| crystal | space group | case | measured | functional | remark | specific surface energy [J/m²] |
|---|---|---|---|---|---|---|
| WMoN2 | Pmm2 | (110) surface, 9.1 Å film | - | PBEsol | - | 2.0 |
| Cd2ZnTe3 (1 0 0) | Imm2 | d_slab = 4.5 Å | - | r2SCAN | - | 0.2 |
| zinc-blende GaAs | F-43m | (110) surface, 12.1 Å film | surface energy = 0.87 J/m² ((110) face, fracture energy, fracture experiments) | PBE+D3(BJ) | doubtful: it includes the strain energy of another functional's geometry | 0.8 |
| trigonal tellurium (10-11) | P3_221 | d_slab = 11.6 Å | - | LDA | - | 0.4 |
| TiTaAl4 | Amm2 | (010) surface, 3.9 Å film | - | PBE | doubtful: it includes the strain energy of another functional's geometry | 1.9 |
| MgEu (1 1 0) | Pm-3m | d_slab = 11.3 Å | - | MACE-MPA-0 (machine-learned potential) | - | 0.5 |
| dicesium trisulfide (Cs2S3) | Cmc2_1 | (1 0 0) surface, d_slab = 15.7 Å | - | PBE | - | 0.1 |
| alpha-quartz GeO2 | P3121 | (0001) surface, 5.6 Å film | - | PET-OMAD-S (machine-learned potential) | - | 1.7 |
| cesium hexafluorosilicate (Cs2SiF6) | Fm-3m | (1 1 0) surface, d_slab = 12.5 Å | - | r²SCAN+rVV10 | - | 0.3 |
| cadmium metavanadate (CdV2O6) | C2/m | (0 1 0) surface, d_slab = 5.4 Å | - | r2SCAN | - | 0.5 |
| CaCo2P2 (1 0 0) | I4/mmm | d_slab = 7.6 Å | - | PBEsol | - | 1.5 |
| Sc4InN5 (1 0 0) | C2/m | d_slab = 9.2 Å | - | PBEsol | - | 3.3 |
| YAlSi | Cmcm | (110) surface, 3.7 Å film | - | LDA | doubtful: it includes the strain energy of another functional's geometry | 1.7 |
| PtPdSi2 | Pmc21 | (010) surface, 18.2 Å film | - | LDA | doubtful: it includes the strain energy of another functional's geometry | 2.5 |
| AgCdIn | Fmmm | (110) surface, 9.3 Å film | - | SevenNet-l3i5 (machine-learned potential) | - | 0.4 |
| vacancy-ordered double perovskite cesium tellurium chloride (1 1 1) | - | d_slab = 12.1 Å | - | PBE | - | 0.1 |